| crystal | space group | method | volumetric mass density [g/cm³] | formation energy with respect to competing phases [meV/atom] | cohesive energy E<sub>c</sub> [eV/atom] | total density of states (TDOS) at E<sub>F</sub> [per eV per atom] |
|---|---|---|---|---|---|---|
| PtAg | P-6m2 | r2SCAN+rVV10 | 15.90 | 12 | 4.71 | 0.38 |